Simulation summary

transition-state theory on PBE0-D3(BJ) predicts that the gas-phase reaction GeH3(OEt) → GeH3(OH) + C2H4 (remark: not checked against measurements) has a log10 of the high-pressure rate constant in s⁻¹ (200 °C) of -14.9, a log10 of the high-pressure rate constant in s⁻¹ (300 °C) of -9.9 and a log10 of the high-pressure rate constant in s⁻¹ (400 °C) of -6.3.
HISS predicts that complex of one oxygen vacancy and 2 fluorine atoms near the a-HfO2/a-InGaZn4O7 interface (2.7 Å from interface 1 on the amorphous InGaZn4O7 side) (remark: one site in one model; includes a wider rearrangement of the stack; a lower structure may be missing; not checked against measurements) has a binding energy (positive if bound) relative to 2 free F atoms (Fermi level at the VBM of amorphous InGaZn4O7) of 3.45 eV, a binding energy (positive if bound) relative to 2 free F atoms (Fermi level at mid-gap of amorphous InGaZn4O7) of 6.85 eV and a binding energy (positive if bound) relative to 2 free F atoms (Fermi level at the CBM of amorphous InGaZn4O7) of 10.24 eV.
B2GP-PLYP-D3(BJ)//ωB97X-D3(BJ) gives the gas-phase dissociative electron attachment e⁻ + Rh(Me-amd)(cod) → Rh(Me-amd)⁻ + cod (Me-amd: N,N'-dimethylacetamidinato, cod: 1,5-cyclooctadiene) (remark: not checked against measurements; a ground state's spin is unsure) a thermochemical threshold energy at 0 K of 3.91 eV.
DFT (r2SCAN) gives an O atom (bonded to 2 In and 2 Zn; 3.13 Å from the defect) at an O vacancy holding one H (charge -1; as H on metal; the missing O was bonded to 3 In and 1 Zn; nearest metals Zn at 1.7 Å, In at 2.0 Å, In at 2.3 Å, In at 2.3 Å and Zn at 3.0 Å) in a-InGaZnO4 (remark: not checked against measurements; a learned potential made the glass; it may ionize in a larger cell; metals trap two of the electrons, and in HSE06 such forms are almost never as stable as charge +1; without the cell's charged background, about 0.2 eV higher per unit of positive charge; with the core hole its sign may differ) an initial-state O 1s binding-energy shift (relative to its element's mean in the defect-free film) of -0.09 eV and an initial-state O 1s binding-energy shift (relative to the same atom without the defect) of -0.02 eV.